Formula & Space group & Case & Theory & Remark & Result \\
\hline
hydrogen-free silicon oxycarbide glass with 9 atomic percent carbon (simulated as Si42C10O64) & - & one NH3 molecule, in the ring of 9 Si and 9 O forming one cell's limiting constriction, whose centre lies 2.38 Å from the nearest atom of the undistorted network, shortest contact 2.22 Å for H···O & r2SCAN+rVV10 & the glass is a bond-switching model; for the intact gas, which may also react with the glass & length of the hop over the barrier 3.7 Å; largest net move of an atom of the glass in the hop over the barrier 0.3 Å; barrier of that single hop from its shallower side (at coarser settings) 0.57 eV; barrier of that single hop from its deeper side (at coarser settings) 1.23 eV \\
gas-phase protolysis Ni(CH2CHCH2)Cp + N2H4 → Ni(CH2CHCH2)(NH2NH) + CpH & - & - & ωB97X-D3(BJ) & - & Ni-N distance (new bond in the first product) 1.85 Å; Ni-N Mayer bond order (new bond in the first product) 1.30; Hirshfeld charge on the Ni in the first product 0.09 e; H-C distance (new bond in the second product) 1.11 Å; H-C Mayer bond order (new bond in the second product) 0.92 \\
gas-phase reaction CoH(PF3)4 → CoH(PF3)3 + PF3 & - & - & r2SCAN+rVV10//PBE0-D3(BJ) & the same calculation in ωB97M-V missed its lab check & reaction enthalpy at 298 K 219.3 kJ/mol \\
Mo at the Σ11 (113)[1-10] symmetric tilt grain boundary in fcc Cu & - & replacing Cu, 4.72 solute atoms per nm² & LDA + Landauer transport & the same calculation in r2SCAN missed its lab check on pure metals' clean boundaries; what a magnetic solute adds depends strongly on the functional; the functionals differ on the solute's moment; may not be converged; its magnetic state is unsure & specific resistance added to the clean boundary's 1.06 fΩ m²; specific resistance 1.12 fΩ m²; mean electron reflection probability 56.1 %; Landauer conductance per area 0.4990 ×10¹⁵ S/m² \\
elemental ruthenium (Ru) & P63/mmc & monovacancy (V_Ru) & DFT-r2SCAN & - & relaxation volume (216-site supercell) -4.4 Å³; distance from the vacant site to the nearest Ru atom 2.61 Å \\
a-Si3N4 with 4.3 NH2/nm² and 4.3 NH/nm² & - & (dimethylamino)dimethyl(octyl)silane adsorbed, surface cell area 2.33 nm² & optB88-vdW//r2SCAN+rVV10 & not checked against measurements; one patch of a glass that a learned potential made; the slab has a lower form & molecular adsorption energy (negative if bound) -1.34 eV \\
Pt5TlSi & P4/mmm & after r2SCAN structural relaxation & r2SCAN+SOC & - & product ρλ of resistivity and mean free path (constant mean free path, along a) 13.6 ×10⁻¹⁶ Ω m²; product ρλ of resistivity and mean free path (constant mean free path, along c) 22.9 ×10⁻¹⁶ Ω m²; product ρλ of resistivity and mean free path (constant mean free path, from the conductivity's mean over directions) 15.7 ×10⁻¹⁶ Ω m² \\
(101)-oriented α-cristobalite SiO2 with a single-silanol surface concentration of 4.9 × 10¹⁴ cm⁻² & - & C atom (in C8H18MoN2; bonded to 3 H and C; one of 6 alike) of the adsorbed product of the step O-Mo(NtBu)2(NMe2)* + H → O-Mo(NtBu)2* + HNMe2 (earlier: Mo(NtBu)2(NMe2)2 binds at O-H and loses NMe2 as HNMe2), surface concentration Γ = 0.61 nm⁻² & r2SCAN ΔSCF on r2SCAN+rVV10 geometries & not checked against measurements; the product may have lower forms & core-level C 1s binding-energy shift (relative to C bonded to 3 H and C in gaseous Mo(NtBu)2(NMe2)2) 0.16 eV; initial-state part of the C 1s shift (relative to C bonded to 3 H and C in gaseous Mo(NtBu)2(NMe2)2) 0.51 eV; final-state (screening) part of the C 1s shift (relative to C bonded to 3 H and C in gaseous Mo(NtBu)2(NMe2)2) -0.35 eV \\
α-aluminum(III) oxide & - & substitutional Zn impurity at the Al site (Zn_Al), charge +1, spin 1, about C3 symmetry, nucleus: O with 4 Al at 1.86 to 1.99 Å, 3.81 Å from the atom with the most spin, mean of 3 alike & r2SCAN on HSE06 geometries & - & quadrupole coupling eQVzz/h of ¹⁷O 2.26 MHz; net spin on the atom (in its Voronoi cell) 0.029 electrons \\
tetragonal (P42/nmc) ZrO2 with Ge on 12.5% of the cation sites, with the dopants filling adjacent cation planes in turn, normal to the polar phase's b axis & - & stress-free, Zr28Ge4O64 cell & DFT-HSE06 & not checked against measurements & mean optical permittivity 4.65 \\
gas-phase dissociative ionization e⁻ + Ru(allyl)Br(CO) → RuBr(CO) + allyl⁺ + 2 e⁻ & - & - & ωB97M-V//ωB97X-D3(BJ) & not checked against measurements; a ground state's spin is unsure & thermochemical threshold energy at 0 K 11.17 eV \\
clean (110) surface of InP & - & surface In atom (bonded to 3 P, and to O of the adsorbate; 0.5 Å below the adsorbate-free surface's top heavy atom; one of 2 alike) beside the adsorbed product of the step MoO2Cl2 → MoO2Cl* + Cl*, surface concentration Γ = 0.68 nm⁻² & HSE06 ΔSCF on r2SCAN+rVV10 geometries & its lab check passed, but had no case like this; its calibration, in a metal, may not carry over; the product may have lower forms & core-level In 3d5/2 binding energy (from the vacuum level of the adsorbate-free surface, calibrated to one measured line) 449.25 eV \\
wurtzite GaN with Li on 8.33% of the cation sites and Nb on 8.33% of the cation sites & - & stress-free, one quasi-random Ga40Li4Nb4N48 cell & r2SCAN+rVV10 & this method missed its lab check & optical permittivity perpendicular to c 5.95; optical permittivity along c 6.31 \\
amorphous InGaZnO4 of low density (5.53 g/cm³) & - & In atom (bonded to 4 O; to 5 O without the defect; 3.86 Å from the defect) at interstitial H (charge -1; as H on metal; nearest metals Ga at 1.6 Å, Zn at 1.7 Å, Ga at 3.1 Å, Ga at 3.1 Å and Ga at 3.1 Å) & DFT-r2SCAN & such values missed their lab check, which had only other elements; a learned potential made the glass; usually not the lowest form at this charge & quadrupole coupling C_Q of ¹¹⁵In 267 MHz; field-gradient asymmetry η 0.85 \\
isolated neutral Rb–Pd atom pair & - & zero of energy at infinitely separated atoms, lowest electronic state obtained & scalar-relativistic LDA & not checked against measurements & interaction energy (2.2 Å apart) -1.609 eV; interaction energy (2.4 Å apart) -1.906 eV \\
ZrO2, tetragonal, S.G. P42/nmc, 6.25% of cation sites occupied by Ce & - & coherent with the (111) plane of the polar phase at -1% biaxial strain, in its own most stable orientation, one SQS supercell (Zr30Ce2O64) & DFT-PBEsol & not checked against measurements & mean optical permittivity 5.74 \\
defect complex of an oxygen vacancy and an added nitrogen atom near the a-Al2O3/a-InGa3Zn2O8 heterointerface & - & 0.8 Å from interface 2 on the amorphous InGa3Zn2O8 side & TASK & one site in one model; shallow levels aren't counted; includes a wider rearrangement of the stack & stable charge with the Fermi level at the VBM of amorphous InGa3Zn2O8 4 e; stable charge with the Fermi level at the CBM of amorphous InGa3Zn2O8 -1 e \\
CsCl-type RuAl(110) / C54 TiSi2(001) junction & - & stacking order from bottom to top, 8:5 coincidence of surface cells, maximum strain 1.1%, 24° twist between close-packed rows of successive crystals, axes chosen so that a < b < c & DFT-PBEsol & the same calculation in r2SCAN missed its lab check; an idealized interface & work of adhesion (between the lower RuAl and the upper TiSi2) 4.24 J/m² \\
PO* → O* + P* on Si-terminated NbSi2(10-12) & - & - & optB88-vdW//rev-vdW-DF2 & the same calculation in rev-vdW-DF2 missed its lab check & activation barrier from the adsorbed reactant 0.12 eV \\
wolfram (W) & Im-3m & bound vacancy–carbon pair & DFT-r2SCAN & not checked against measurements & log10 of the vacancies per host atom needed to trap half of the C (100 °C) -28.9; log10 of the vacancies per host atom needed to trap half of the C (400 °C) -16.2; log10 of the vacancies per host atom needed to trap half of the C (800 °C) -10.3 \\
porous organosilicate glass (SiCOH) with two methyl groups to three Si (modelled as Si27C18O45H54) & - & reaction Si-CH3 + HF → Si-F + CH4 of one molecule with one Si-CH3 bond, at one 1.84 Å bond picked for a low transition state, with the attacked Si bonded to O at 1.62, O at 1.62, O at 1.63 and C at 1.84 Å, and the leaving C to H at 1.09, H at 1.09, H at 1.10 and Si at 1.84 Å at angles of 110°, 111° and 111° to the bond & r2SCAN+rVV10 & this method missed its lab check on reaction energies; the glass is a bond-switching model & reaction energy (from the free gas and the empty glass, with the by-product removed to the gas, negative if favourable) -1.61 eV \\
gas-phase fragmentation of the SiFCl2Br⁻ anion to SiCl2Br⁻ and atomic fluorine & - & - & ωB97M-V//ωB97X-D3(BJ) & not checked against measurements & dissociation energy at 0 K 4.26 eV \\
gaseous GaH2(NH2) & - & - & PBE0-D3(BJ) & - & dipole moment 0.82 D; HOMO energy -7.45 eV; calculated HOMO-LUMO gap 6.63 eV; zero-point energy 102.2 kJ/mol; standard entropy at 298 K 264 J/(mol K); harmonic wavenumber of the strongest infrared band 2015 cm-1 \\
ZnO (P63mc) at a doping level of 2.6×10²¹ cm⁻³ (6.25% substitution of O by I) & - & periodic neutral impurities, r2SCAN lattice of the undoped host, spin-orbit coupling neglected & DFT-r2SCAN & not checked against measurements & number of free electrons per dopant 1 \\